{"formula": "distorted-rutile niobium(IV) oxide", "sg": "I41/a, No. 88", "case": "chlorine interstitial (Cl_{i})", "xc": "r²SCAN", "remark": "this charge state isn't settled", "distance from the Cl atom to its nearest neighbour, Nb (charge +3) [Å]": 2.38, "distance from the Cl atom to its nearest neighbour, Nb (charge +1) [Å]": 2.39, "distance from the Cl atom to its nearest neighbour, O (charge -1) [Å]": 2.38}